DFT results

thortveitite-type scandium digermanate in C2/m, monoclinic | evGW0@PBEsol | theoretical band-gap energy 6.88 eV
V<sub>5</sub>MoN<sub>6</sub> in P-62m, hexagonal | PBEsol | resistivity ρ at 300 K 9.3 μΩ cm
Cd<sub>5</sub>S<sub>4</sub>Te in I-4, tetragonal | r2SCAN | directionally averaged hole effective mass (harmonic mean) 0.341 m_0
KBeAs in P-6m2 | HSEsol | theoretical band-gap energy 1.62 eV
1T-HfS2 in P-3m1, +0.5% biaxial strain in the (0001) plane | LDA | E<sub>strain</sub> 0.604 meV/atom | average in-plane stress (tensile positive) 0.899 GPa
La<sub>2</sub>BiAs in R-3m, rhombohedral | PBEsol | crystallographic density D<sub>x</sub> 7.366 g/cm³ | mean NN distance 3.123 Å | a 4.452 Å | c-axis lattice parameter 22.13 Å | Bi-site bond length averaged over the 6 nearest neighbours 3.252 Å
La<sub>3</sub>Sn in Pm-3m, cubic | PBEsol | density of states N(E) averaged over approximately E<sub>F</sub> ± 0.2 eV 1.299 states/eV per atom | Drude ħω_p (rms average over x, y and z) 4.246 eV | direction-averaged resistivity scaling figure of merit (ρ<sub>0λ</sub>) 11.17 10⁻¹⁶ Ω m²
two-layer pseudowollastonite (CaSiO3) in C2/c, +1.2% uniaxial strain along [001] | PBEsol (remark: without LO-TO splitting) | highest phonon wavenumber at q = 0 (without LO–TO splitting) 1138 1/cm